Simulation summary

TlCuUS₃ in Cmcm
functional: r2SCAN meta-GGA
magnetic moment at the Cu site: -0.04 μ_B
magnetic moment at the U site: 1.94 μ_B

Sr2Au7Ga in P-4m2
functional: r2SCAN meta-GGA
Au 5d orbital occupancy per atom: 9.8
Au 5d-band center vs. EF (occupied states): -4.42 eV
Ga 4s orbital occupancy per atom: 1.6
Ga 4s-band center vs. EF (occupied states): -5.87 eV
Ga 4p orbital occupancy per atom: 2.4
Ga 4p-band center vs. EF (occupied states): -3.29 eV

Ti₃BBi in Cmcm
functional: r2SCAN meta-GGA
ΔEf: -0.4 eV/atom

Y₃Ni₂Ag in P4/mmm
functional: r2SCAN meta-GGA
hyperbolic bandwidth: 0.00 eV
mean imaginary part of the interband dielectric function from 800 to 2500 nm: 19

Ca₄PtN in C2/c
functional: r2SCAN meta-GGA
density of states at the Fermi energy: 0.40 per eV per atom

Ba₂Ir₂In₃Sn in Cm
functional: r2SCAN meta-GGA
plasma frequency: 3.16 eV
Fermi-surface rms average of vF: 4.82 ×10⁵ m/s
ρλ: 24.9 ×10⁻¹⁶ Ω m²
lowest Drude plasma frequency: 2.55 eV
ωp,max: 3.57 eV
ρλ product along the best axis: 20.0 ×10⁻¹⁶ Ω m²

LaAu₂GaAl in P4/nmm
functional: r2SCAN meta-GGA
remark: metallic, and in good metals electrons carry most of the heat
bulk-to-shear modulus ratio: 2.69
longitudinal wave speed cL: 3.91 km s⁻¹
shear-wave speed cs: 1.95 km s⁻¹
Debye-averaged speed of sound: 2.19 km s⁻¹
Debye temperature (ΘD): 237 K
lower limit of lattice thermal conductivity: 0.57 W/m·K

Sc₂NiAu in Fm3̄m
functional: r2SCAN meta-GGA
volume-specific absorption cross-section σ_abs/V of a small sphere in H₂O (400–700 nm): 23 μm²/μm³
volume-specific absorption cross-section σ_abs/V of a small sphere in H₂O (700–1350 nm): 11 μm²/μm³

Cs₂US₄ in I4/mmm
functional: r2SCAN+rVV10
bulk modulus: 33 GPa

CsCaTbBr₆ in P3̄1c
functional: r2SCAN+rVV10
volume per atom: 40 Å³/atom

PdPt₂In₂ in C2/c
functional: r2SCAN meta-GGA
N_4d(EF) of Pd in states/(eV·Pd atom): 0.25
N_5d(EF) of Pt in states/(eV·Pt atom): 0.27
N_5s(EF) of In in states/(eV·In atom): 0.085
N_5p(EF) of In in states/(eV·In atom): 0.25

NaPb₂AcSe₄ in I4/mmm
functional: r2SCAN+rVV10
electron density-of-states effective mass: 0.36 m_0
conduction-band effective DOS at room temperature: 5.3e+18 cm^-3
ΔE to next CB: 0.28 eV
hole eff. mass: 0.18 m_0
hole density-of-states effective mass: 0.28 m_0
valence band effective density of states Nv at room temperature: 3.7e+18 cm^-3